Calculated properties

At the SevenNet-l3i5+D3(BJ) (machine-learned potential) level, rhombohedral C4 F6 (R3̄m, #166) shows a softest optical mode frequency at q = 0 (negative if unstable) of -48.21 cm⁻¹.
At the GGA-PBEsol level, BaTeBr6 (C2/m) shows an electron effective mass m* of 0.27 m0.
According to rVV10, hexagonal Kr (P6₃/mmc, #194) (under 1.5 GPa pressure) has an electron effective mass m* of 0.38 m0. In experiments on Kr (solid, Fm-3m) at ambient pressure, the electron mass is 0.5 m_e (from Wannier series of methyl iodide impurity, impurity absorption spectra).
According to GGA-PBEsol, orthorhombic Ge3 S4 Sn1 (Pmmm, #47) has an enthalpy of formation of -0.30 eV/atom.
At the r²SCAN level, triclinic Ag3 Cu1 S8 Si2 Zn2 (P1, #1) (uniaxially strained by -2% along [010]) shows an electron effective mass m* of 0.24 m0.
At the HSE03 level, tetragonal Co2 Mn1 Ni9 (P4/mmm, #123) shows a density of states within about 0.4 eV of the Fermi energy of 0.338 states/eV per atom, a spin polarization P close to the Fermi level of -40.38 % and a maximum local spin moment of 3.934 μB.
According to mBJ, orthorhombic Ga1 N1 O1 Zn1 (Pca2₁, #29) has a theoretical direct band gap of 2.757 eV.
At the r²SCAN level, monoclinic Al1 Ga4 In3 N6 Sb2 (Pm, #6) shows a theoretical bandgap of 0.00 eV.